Simulation summary

We ran PBEsol on r²SCAN+rVV10 geometries on a Pca2_1 ZrO2 (001) slab in vacuum (3 cation layers) (spontaneous polarization along c, positive termination gains 1 F⁻ and negative termination has 1 O swapped for F, both per 27 Å²) (remark: not checked against measurements; rough, as the bare film leaves this phase) and found that its surface charge-pair formation energy E_f with respect to the clean film (per pair, HF in, H2O out, favorable if negative) is -1.363 eV.
When a Pca2_1 HfO2 (001) slab in vacuum (6 cation layers) (polarization axis c, -3% applied biaxial strain, 1 OH⁻ bound to the positively poled surface and as many H⁺ to the negatively poled one per 25 Å² cell) is calculated with LDA on r²SCAN+rVV10 geometries (remark: not checked against measurements; rough, as the bare film leaves this phase), the E(products) − E(reactants) per pair of charges put on the faces when the bare slab takes up H2O is -1.695 eV.
We ran r²SCAN+rVV10 on a Pca2_1 Hf0.5Zr0.5O2 (011) slab in vacuum (8 cation layers) (polar axis c, Hf and Zr in alternate planes, at +3% biaxial strain, with 1 × (OH⁻ added on the positive face and H⁺ added on the negative face) per 40 Å² cell) (remark: not checked against measurements; rough, as the bare film leaves this phase) and found that its E(products) − E(reactants) per pair of charges put on the faces when the bare slab takes up H2O is -1.341 eV.